Calculated properties

According to r²SCAN+rVV10, a Cl atom (in Cl4Si2; bonded to Si, and to Ga of the surface; one of 2 alike) of reacted Si2Cl6 (split into Cl4Si2 (on Ga and N) and 2 × Cl (on Ga)) on clean GaN(10-10) (coverage 1.01 per nm²) (remark: other products may be lower) has an interatomic distance between bonded Cl and Si atoms of 2.13 angstrom, a Cl–Ga(surf) bond length of 2.46 angstrom and a vertical distance above the highest heavy atom of the adsorbate-free surface of 2.1 angstrom.